{"formula": "monoclinic Li3CrFe2O6", "sg": "C2/m, monoclinic", "xc": "PBE+U", "net magnetic moment μ [μB per atom]": 0.0}